CaMn$_{2}$Pt$_{3}$ (P6/mmm) / r2SCAN meta-GGA / computed electronic band gap: 0.00 eV